Computed values

zinc-blende GaP (F-43m), Zr on Ga's site, charge +1, atom: P with 4 Ga at 2.36 to 2.37 Å, 4.5 Å from the defect | r²SCAN | ground-state q_Bader(P): -0.80 e | change in P Bader charge relative to the perfect crystal: 0.00 e